free-standing (101) slab of polar orthorhombic (Pca21) ZrO2 with 8 cation layers, c as the polar axis, negative surface decorated with H⁺ and positive surface with OH⁻, 1 of each per 1×2 cell of area 74 Å² by r2SCAN+rVV10 (remark: not checked against measurements) => layer-resolved ECoN, cation layer 7 from the positive (P+) polar surface 6.2, layer-resolved ECoN, cation layer 8 from the positive (P+) polar surface 5.0
freestanding Hf0.5Zr0.5O2 membrane with (-101) faces and 8 cation layers, derived from the monoclinic P21/c polymorph, Hf planes alternating with Zr planes, HF coverage: 3 per 35 Å² cell on each face by PBEsol on r2SCAN+rVV10 geometries (remark: not checked against measurements; sensitive to the arrangement of H) => magnitude of the vacuum-level step across the film 0.00 eV
alpha-Al2O3 in R-3c, Nb on Al's site, charge -1, 3 unpaired electrons, no free-carrier scattering, 1e20 defects/cm³, averaged over directions by HSE06 (partly with r2SCAN force constants) + T-matrix and Boltzmann transport (remark: the same calculation in r2SCAN missed its lab check on dopants that give free carriers; the defect's scattering is probably a little low; leaves out scattering by the defect's spin or reorientation) => loss of lattice thermal conductivity (LTC) at 300 K 27 %, excess thermal resistivity at 300 K 9.9 m K/kW
solid Ga2(dmae)2Cl4, molecular crystal in the P21/c structure, primitive cell of 2 formula units by rev-vdW-DF2 => mean Ga-Cl bond length 2.242 Å, mean Ga-O bond length 1.971 Å, mean Ga-N bond length 2.104 Å, nearest H–H distance between neighbouring molecules 2.15 Å, shortest Cl···H contact between neighbouring molecules 2.78 Å, shortest Cl···C contact between neighbouring molecules 3.58 Å
an extra Ta atom in amorphous Cu50Ta50, relaxed from the largest voids, mean over sites by RPBE on r2SCAN geometries (remark: not checked against measurements; a learned potential made the glass; other atoms move most in some hops) => saddle-point energy of the lowest-barrier hop relative to bulk Ta 2.10 eV
alpha-Si3N4 in P31c, interstitial Mg, in the growth that favours it most, with chemical potentials relative to the elements of -1 eV for Mg by r2SCAN with HSE06 band edges (remark: a lower state may be missing; not checked against measurements) => formation energy (charge +2, Fermi level at VBM) -3.76 eV, formation energy (charge +1, Fermi level at VBM) 0.90 eV, formation energy (charge 0, Fermi level at VBM) 5.27 eV, defect formation energy E^f for a mid-gap Fermi level 2.37 eV
amorphous mixed oxide of indium, gallium and zinc in the atomic proportions 10:1:1, O atom (bonded to 3 In and 1 Zn; 3.89 Å from the defect) at an O vacancy (charge +2; the missing O was bonded to 3 In and 1 Zn; nearest metals In at 2.5 Å, In at 2.5 Å, In at 2.6 Å, Zn at 2.7 Å and In at 3.3 Å) by LAK on r2SCAN geometries (remark: such values missed their lab check; a learned potential made the glass) => ¹⁷O C_Q 1.57 MHz
bare Ru(0001), reaction Ru(tmm)(CO)3 → C7H5O3Ru* + H* (by C-H scission; Ru(tmm)(CO)3 = tricarbonyl(trimethylenemethane)ruthenium) at a full inhibitor layer of thiophene (bound by thiophene → C4H4S*; 2.5 per nm²), 1.57 nm² cell, gas at 10 Pa by transition-state theory on optB88-vdW//r2SCAN+rVV10 (remark: not checked against measurements; assumes that the H is carried off; with estimated vibrations) => log10 of the site-normalised net rate (s⁻¹) at 150 °C, parallel reactions not considered -5.5, log10 of the site-normalised net rate (s⁻¹) at 250 °C, parallel reactions not considered -4.7, log10 of the site-normalised net rate (s⁻¹) at 350 °C, parallel reactions not considered -4.1
Langmuir–Hinshelwood step cyclo[CCCHCHCHCH](a) + O(a) → cyclo[CCCCHCHCH](a) + OH(a) over Ir(211) by rev-vdW-DF2 (remark: not checked against measurements) => ΔE_rxn (species adsorbed separately) 0.16 eV
amorphous form of In2O3, In atom (neighbours O at 2.07, 2.11, 2.12 and 2.27 Å; nearest metal In at 3.04 Å; 2.11 Å from the defect) at an O vacancy (charge +1; the missing O was bonded to 3 In; nearest metals In at 2.0 Å, In at 2.1 Å, In at 2.5 Å, In at 3.4 Å and In at 3.7 Å) by LAK on r2SCAN geometries (remark: a learned potential made the glass; this form is never the stable one in HSE06) => atomic s spin population ρ_s in the PAW sphere 0.037 electrons, p-projected spin density integrated over the atomic PAW sphere 0.057 electrons, d spin density integrated over the atom's PAW sphere 0.010 electrons
pair of neutral Be and C atoms in vacuum, state: lowest found, energy reference: free atoms by scalar-relativistic MP2 (remark: not checked against measurements) => energy relative to the separated atoms at R = 1.2 Å 1.280 eV, energy relative to the separated atoms at R = 1.3 Å -0.567 eV, energy relative to the separated atoms at R = 1.4 Å -1.611 eV
amorphous Ga-Zn oxide (Ga:Zn = 5:1), Ga atom (neighbours O at 1.81, 1.83, 1.85 and 1.86 Å; nearest metal Zn at 2.83 Å; 2.97 Å from the defect) at interstitial H (charge 0; as H on metal; nearest metals Zn at 1.9 Å, Ga at 2.2 Å, Ga at 2.8 Å, Ga at 2.9 Å and Ga at 3.0 Å) by LAK on r2SCAN geometries (remark: a learned potential made the glass; the isotropic part lacks core polarization; this form is never the stable one in HSE06) => Ga-69 isotropic HFCC -24.0 MHz, ⁶⁹Ga hyperfine tensor principal component with the smallest absolute value -22.5 MHz, intermediate-magnitude principal value of the ⁶⁹Ga hyperfine tensor -24.4 MHz, largest-magnitude ⁶⁹Ga A-tensor principal component -25.1 MHz
bare (110) face of molybdenum, MoCl5 adsorbed on a full inhibitor layer of HCOOH (bound by HCOOH → CHO2* + ½ H2; 7.2 per nm²), supercell area of 1.54 nm² by transition-state theory on r2SCAN+rVV10 (remark: not checked against measurements; each molecule is taken to wait as the bound ion; the adsorbed precursor is ionized, so this holds only at about one per cell; with estimated vibrations) => E_a(molecular desorption, 400 °C) in the Arrhenius rate law 1.64 eV, log10(ν_des / s⁻¹) for desorption of the intact molecule at 400 °C 16.8, log10 of the rate coefficient for molecular desorption in s⁻¹ at 250 °C 1.0, log10 of the rate coefficient for molecular desorption in s⁻¹ at 400 °C 4.5, log10 of the rate coefficient for molecular desorption in s⁻¹ at 550 °C 6.8
He/1H-WSe2 (one He atom, pristine free-standing monolayer), physisorbed by r2SCAN+rVV10 => perpendicular distance to the sheet mid-plane 5.11 Å, Bader effective charge of He 0.00 e, shortest guest–sheet He–Se distance 3.94 Å, maximum atomic displacement in the sheet 0.00 Å, net spin magnetisation 0.00 Bohr magnetons
L10 CuAu, r2SCAN lattice parameters and atomic positions by LAK (remark: the lattice has imaginary phonons at 295 K in one or more functionals) => ballistic conductance per unit area across the (001) plane 0.873 ×10¹⁵ S/m², ballistic conductance per unit area across the (100) plane 1.01 ×10¹⁵ S/m², ballistic conductance per unit area across the (110) plane 0.963 ×10¹⁵ S/m², ballistic conductance per unit area across the (101) plane 0.929 ×10¹⁵ S/m², ballistic conductance per unit area across the (111) plane 0.980 ×10¹⁵ S/m²
amorphous form of InGaZnO4, Ga atom (neighbours O at 1.82, 1.83 and 1.84 Å; H at 1.60 Å; nearest metal Ga at 2.84 Å; 1.6 Å from the defect) at an O vacancy holding one H (charge -1; as H on metal; the missing O was bonded to 1 Ga and 2 Zn; nearest metals Zn at 1.9 Å, Ga at 2.0 Å, Zn at 2.1 Å, Ga at 2.6 Å and Zn at 2.9 Å) by HSE06 ΔSCF on r2SCAN geometries (remark: not checked against measurements; a learned potential made the glass; metals trap two of the electrons, and in HSE06 such forms are almost never as stable as charge +1; includes a lasting rearrangement of the glass; without the cell's charged background, about 0.2 eV higher per unit of positive charge) => Ga 2p XPS binding energy shift vs. the mean over Ga atoms in the defect-free film -0.08 eV
an isolated pair of neutral Cu and As atoms, lowest electronic state found, head-on collision, by centre-of-mass energy by scalar-relativistic Hartree-Fock (remark: not checked against measurements) => apsis of the collision at 1 eV 1.918 Å, apsis of the collision at 3 eV 1.751 Å, apsis of the collision at 10 eV 1.503 Å, apsis of the collision at 30 eV 1.256 Å, apsis of the collision at 100 eV 1.000 Å, apsis of the collision at 300 eV 0.793 Å
bond cleavage in MoO2* forming MoO* + O* on Si-terminated tetragonal MoSi2(112) after preadsorption of 12.1 O atoms nm⁻², A = 1.24 nm² by rev-vdW-DF2 (remark: the layer has a lower arrangement that the search missed; the surface itself rearranges; the layer rearranges into a higher form than its reference, and a lower one may exist; may include a further rebuilding of the surface) => molybdenum-oxygen distance in the activated complex (bond being broken) 2.94 Å, ν‡ (magnitude of the imaginary frequency, fixed slab) 87 cm^-1, net Bader charge of the adsorbate at the transition state -1.96 e, ΔZPE‡ (forward) -0.02 eV
pair of neutral Na and Ru atoms in vacuum, lowest-energy state found, zero impact parameter, as a function of c.m. collision energy by scalar-relativistic r2SCAN (remark: not checked against measurements) => apsis of the collision at 1000 eV 0.4926 Å, apsis of the collision at 3000 eV 0.3241 Å
SiF2 adsorbed on the clean NiSi(010) surface, indexed in the Pnma setting with b shortest, not dissociated, surface concentration 0.89E14 cm-2 by rev-vdW-DF2 (remark: the thin slab distorts; the surface is metastable, as it has a lower form; at best metastable, as a reacted form is lower in r2SCAN+rVV10) => minimum Si_ads–Si_surf bond length 2.36 Å
freestanding HfO2 membrane with (111) faces and 5 cation layers, derived from the monoclinic P21/c polymorph, 1 NH3(ads) per side per cell, cell area 49 Å² by r2SCAN+rVV10 (remark: not checked against measurements; sensitive to the arrangement of H; the k-mesh can miss a band edge) => ionisation energy I (mean of top and bottom faces) 6.05 eV, electron affinity χ (two-surface average) 1.40 eV, calculated E_gap (counting any surface states) 4.65 eV
Nb–I bond scission of NbI* to Nb* + I* over the Si termination of NbSi2(10-12) by harmonic transition-state theory on rev-vdW-DF2 (remark: this method missed its lab check on barriers; the surface itself rearranges) => lg(k_rev/s⁻¹) at 300 °C, site-normalised, unit coverages 11.2
amorphous form of Ga2O3, Ga atom (neighbours O at 1.83, 1.90, 2.00 and 2.03 Å; nearest metal Ga at 2.74 Å; 1.71 Å from the defect) at an O vacancy (charge +1; the missing O was bonded to 3 Ga; nearest metals Ga at 1.7 Å, Ga at 1.7 Å, Ga at 1.8 Å, Ga at 3.7 Å and Ga at 3.7 Å) by r2SCAN (remark: not checked against measurements; a learned potential made the glass; this method's Ga and In couplings were 30 to 70% too small in two measured radicals; the isotropic part lacks core polarization; this form is never the stable one in HSE06) => Ga-69 isotropic HFCC 1115 MHz, ⁶⁹Ga hyperfine tensor principal component with the smallest absolute value 1074 MHz, intermediate-magnitude principal value of the ⁶⁹Ga hyperfine tensor 1076 MHz, largest-magnitude ⁶⁹Ga A-tensor principal component 1194 MHz
gas-phase reaction Ga(OSiMe3)3 → Ga(OSiMe3)2 + OSiMe3 by ωB97M(2)//PBE0-D3(BJ) (remark: not checked against measurements) => enthalpy of bond dissociation at 298 K 454.5 kJ mol⁻¹
c-silicon, technetium on a lattice site, charge 0, spin 1/2, about D2d symmetry, nucleus: Si with 4 Si at 2.36 Å, 7.69 Å from the atom with the most spin, mean of 4 alike by r2SCAN on HSE06 geometries (remark: the isotropic part lacks core polarization) => ²⁹Si isotropic hyperfine coupling constant -1.74 MHz, ²⁹Si anisotropic hyperfine parameter b (with A∥ = a + 2b) -0.34 MHz
tetragonal P42/nmc Hf0.5Zr0.5O2 with Sr substituting 6.25% of the cation sites and charge-compensating vacancies on 3.12% of the O sites, zero pressure, one Hf15Zr15Sr2O62 SQS by r2SCAN+rVV10 (remark: the tetragonal cell is distorted, and is tetragonal only on average) => mean Bader charge on Sr atoms 1.60 e, mean Bader charge on Hf atoms 2.73 e, mean Bader charge on Zr atoms 2.69 e, mean Bader charge on O atoms -1.36 e
amorphous In-Ga-Zn oxide (In:Ga:Zn = 4:2:3), O atom (bonded to 3 In and 1 Ga; 2.50 Å from the defect) at interstitial H (charge +1; as a hydroxyl; nearest metals Ga at 2.4 Å, Zn at 2.5 Å, In at 2.5 Å, Zn at 2.7 Å and In at 2.7 Å) by HSE06 on r2SCAN geometries (remark: such values missed their lab check; a learned potential made the glass; the sign means little, as η is near 1) => ¹⁷O C_Q -3.08 MHz
aqueous [Ru(C2O4)(OH)(H2O)3], octahedral, doublet, ligand bound by 2 carboxyl O; ligand, in any protonation state: oxalate by B3LYP-D4/C-PCM with no outer waters => bond distance d(O–H) for the H with the most positive atomic charge 0.973 Å, ZPVE 305.5 kJ mol⁻¹, number of atoms directly bonded to the ruthenium atom 6
m-phase HfO2(001) contacted on both sides by Ti3AlC(001), O atom (bonded to 1 Al at 1.90 Å, 2 Hf at 2.05 to 2.17 Å and 1 Ti at 2.33 Å; 1.6 Å into the monoclinic HfO2(001) from the electrode's outer plane) in a stack by r2SCAN ΔSCF (remark: atoms' shifts narrowly missed their lab check; one small model of the interface; the stack's own moments are left out; the oxide's binding energies are probably too high) => O 1s core-level binding energy referenced to E_F and calibrated against one experimental peak 531.59 eV
gas-phase reaction AlH(CH3)F → Al(CH2)F + H2 by transition-state theory on ωB97M-V//PBE0-D3(BJ) with Lindemann falloff (remark: this method missed its lab check on main-group rates) => log10 k (s⁻¹) at 300 °C in 100 Pa N2 -16.5
O on N's site in a stack of monoclinic HfO2(001) between TaN(001) electrodes, at interface 1, in the electrode monolayer next to the oxide, with 5 Ta–defect bonds, 7.5×10¹³ cm⁻² by HSE06 (remark: one site in one model; only its sign was checked against measurements) => electron Schottky barrier shift (positive if the effective work function rises) -0.05 eV
2H-tungsten diselenide in P63/mmc, no. 194, gallium dopant on a tungsten site by HSE06 => nearest-neighbor Ga-Se distance (charge state 0) 2.54 Å, off-center distance of the Ga dopant, charge state 0 0.08 Å, nearest-neighbor Ga-Se distance (charge state -2) 2.51 Å, off-center distance of the Ga dopant, charge state -2 0.08 Å